Computed values

cubic GaCoIrSc(110) surface (space group F-43m), thickness t = 10.7 Å; BEEF-vdW (remark: doubtful: it includes the strain energy of another functional's geometry); γ_surf: 1.72 J m⁻²
monoclinic TaZr2S6 (space group C2/m), two-dimensional (2D) nanosheet, 1L; TM (remark: doubtful); E_vac − E_F: 5.25 eV
Th4Cu3AgAs4O4 (space group I-42m); PBEsol; formation enthalpy: -1.96 eV atom⁻¹
tetragonal Hf2Ge (space group I4/mcm), Cr-on-Hf substitution, 1 of 16 replaced; PBEsol; energy of substitution: 1.99 eV
KRhTe2 (space group P-3m1), (10-10) surface, 10.6 Å film; HSE03+SOC (remark: doubtful: it includes the strain energy of another functional's geometry); γ_surf: 0.40 J m⁻²
Al2GaNiPd2Hf3, (010)-oriented film, ~12 Å thick ({10-10} of the parent hexagonal lattice), outermost Pd replaced by Cu; optB88-vdW; density of states N(E) averaged over approximately E_F ± 0.2 eV: 0.626 states/eV per atom
orthorhombic Al3P2As (space group Cmc21); PBEsol; calculated width of the largest electronic gap close to E_F: 1.685 eV; calculated E_gap (HOMO-LUMO): 1.685 eV
VNiSi (space group Pnma), (100) surface, 11.8 Å film; r2SCAN (remark: doubtful: it includes the strain energy of another functional's geometry); γ_surf: 3.15 J m⁻²
orthorhombic AuPdMg3(110) surface (space group Cmcm), thickness t = 9.0 Å; r2SCAN+rVV10 (remark: doubtful: it includes the strain energy of another functional's geometry); γ_surf: 1.29 J m⁻²
orthorhombic Ga5AlCu2La2 (space group Amm2); MACE-MPA-0 (machine-learned potential); mean atomic volume: 19.7 Å³ per atom
orthorhombic WMg3N3(001) surface (space group Cmcm), thickness t = 4.4 Å; r2SCAN+D3(BJ)-ATM+SOC; γ_surf: 1.24 J m⁻²
Na2AuSb (space group Cmcm), As substituting for Sb, 1 in 8; r2SCAN; cell parameter a: 9.194 Å; cell parameter along the b axis: 7.490 Å; lattice parameter c: 5.854 Å; doped-site bond distance d_avg, averaged over the 2 nearest neighbours: 2.518 Å; volumetric strain based on volume per atom: -1.551 %